crystal  space group  case  method  remark  result
the aqueous cleavage of the In-O bond of InCl2(H2O)-OIn(OH)2(H2O) (a cluster model of In2O3) by OH⁻  -  3 further explicit waters, etchant at 1 mol/L, hydrolysis  LC-ωPBE-D3(BJ)/SMD//B3LYP-D4  this method missed its lab check; includes the metal's uptake of water; the metal may hold too few waters; forms with a further bridge, which can be much lower, were left out  relative Gibbs energy of the pre-reactive complex (25 °C, separated reactants as zero) -62.0 kJ mol⁻¹; free energy change from the separate reactants to the In-O bond-breaking transition state at 25 °C -37.1 kJ mol⁻¹; G(product complex) − G(separated reactants) at 25 °C -42.7 kJ mol⁻¹
SiO$_{2}$/Si$_{3}$N$_{4}$  -  Si atom (bonded to 3 N at 1.72 to 1.79 Å and 1 Si at 2.29 Å; bonded to the added Si; 6.2 Å into the amorphous Si3N4 from the interface) at interstitial Si (charge -2; 5.8 Å into the amorphous Si3N4 from the interface) in a stack  r2SCAN ΔSCF on HSE06 geometries  atoms' shifts narrowly missed their lab check; one small model of the interface; includes a wider rearrangement of the stack; a bond of the stack has broken; the frozen core made Si's shifts 12% too large in test molecules  Si 2p core-level shift relative to the same atom in the defect-free structure -1.69 eV
amorphous Ga-Zn mixed oxide with a molar Ga-to-Zn ratio of 2:1  -  O atom (bonded to 2 Ga and 1 Zn; 3.24 Å from the defect) at an O vacancy (charge +2; the missing O was bonded to 2 Ga and 1 Zn; nearest metals Ga at 1.9 Å, Ga at 2.2 Å, Zn at 2.5 Å, Ga at 3.4 Å and Ga at 3.5 Å)  HSE06 on r2SCAN geometries  such values missed their lab check; a learned potential made the glass  ¹⁷O quadrupole coupling constant (C_Q) 5.19 MHz
amorphous InGaZnO_x (In/Ga/Zn molar ratio 2/3/1)  -  O atom (bonded to 1 In, 1 Ga and 1 Zn; 3.62 Å from the defect) at an O vacancy holding one H (charge -1; as H on metal; the missing O was bonded to 1 In, 2 Ga and 1 Zn; nearest metals Zn at 1.6 Å, Ga at 2.0 Å, Ga at 2.1 Å, In at 2.5 Å and Ga at 2.9 Å)  r2SCAN meta-GGA  not checked against measurements; a learned potential made the glass; it may ionize in a larger cell; metals trap two of the electrons, and in HSE06 such forms are almost never as stable as charge +1; without the cell's charged background, about 0.2 eV higher per unit of positive charge; with the core hole its sign may differ  O 1s binding energy shift in the initial-state approximation, relative to the O mean in the pristine film 0.13 eV; initial-state ΔBE(O 1s) vs. the same atom without the defect 0.14 eV
α-cristobalite SiO$_{2}$(101) surface with 4.9 single silanol groups per nm²  -  adsorbed product of the step O-WCl4* + NH3 → O-WCl3(NH2)* + HCl (earlier: WCl5 binds at O-H and loses Cl as HCl), surface coverage 0.61 nm⁻²  r2SCAN on r2SCAN+rVV10 geometries  the product may have lower forms  ΔE$_{vac}$ relative to the adsorbate-free surface 0.06 eV
ferroelectric LiNbO3  R3c  interstitial Pt  r2SCAN meta-GGA  -  shortest Pt–O bond length, q = -2 1.95 Å
a shorted capacitor of wurtzite AlN (0001) between Ti-ended TiN(111) electrodes  -  8 cation planes thick, rock-salt TiN strained to fit the film, abrupt single-domain model, with 2/3 N added for each outermost cation at its top interface, polarized toward the top interface  r2SCAN+rVV10  not checked against measurements; includes any change in the interface's reconstruction  energy relative to the stoichiometric interface (N$_{2}$ reference at 0 K, uncorrected) -2.84 eV per N added
TiSi$_{2}$(131) (C54 structure) with mixed Si/Ti termination and subsurface interstitial C  -  a < b < c setting, C coverage 1.4 nm⁻², lowest-energy site ≤ 2.15 Å deep  rev-vdW-DF2  this method missed its lab check on pure metals; a host atom moved far off its site  E$_{abs}$ (C reference: CH$_{4}$(g) − 2 H$_{2}$(g), exothermic if < 0) 1.90 eV; relative energy (on-surface carbon taken as zero) 0.18 eV
amorphous Ga-Zn oxide (Ga:Zn = 1:1)  -  Zn atom (neighbours O at 1.92, 2.09 and 2.11 Å; H at 1.71 Å; nearest metal Zn at 2.72 Å; 1.71 Å from the defect) at an O vacancy holding two H (charge 0; as two H on metals; the missing O was bonded to 1 Ga and 2 Zn; nearest metals Ga at 1.8 Å, Zn at 2.0 Å, Zn at 2.1 Å, Zn at 2.8 Å and Zn at 3.7 Å)  HSE06 ΔSCF on r2SCAN geometries  not checked against measurements; a learned potential made the glass  Zn 2p binding energy relative to the average for zinc in the defect-free film 0.04 eV
gas-phase dissociative ionization HfCl$_{3}$(hmds) + e⁻ → HfCl$_{3}$ + hmds⁺ (rearranged) + 2 e⁻  -  hmds: bis(trimethylsilyl)amido  PBE0-D3(BJ)//ωB97X-D3(BJ)  not checked against measurements  thermochemical threshold at 0 K 10.56 eV
AlN(10-10) passivated with one NH$_{2}$ group on every outermost Al and one H atom on every outermost N  -  band of the antisymmetric Al-N stretch of NH bonded to three Al (one mode per cell) at the reacting site after the step N-H* + Hf(NEtMe)4 → N-Hf(NEtMe)3* + HNEtMe, 0.9 nm² supercell  r2SCAN+rVV10  noisy force constants; the product may have lower forms  harmonic wavenumber 684 cm-1
a 2-atom Ir cluster on fluorinated α-Al2O3(0001), with 15.3 bridging F per nm²  -  lowest form found, unreacted with the surface  HSE06+D3(BJ)//r2SCAN+rVV10  the same calculation in r2SCAN+rVV10 missed its lab check  E$_{b}$ = [n E$_{adatom}$/slab − E$_{cluster}$/slab − (n − 1) E$_{slab}$]/n 1.63 eV; adatom detachment energy (one atom, final state an isolated adatom) 3.26 eV; cluster binding energy per atom with respect to atoms in vacuum (> 0 if bound) 1.98 eV